Simulation summary

DFT-r2SCAN predicts that intermetallic WAl4 (Cm, No. 8) has a bulk modulus of 126 GPa.
DFT-r2SCAN gives the thulium rhodium oxide Tm3RhO6 (R-3, No. 148) a bulk modulus of 174 GPa.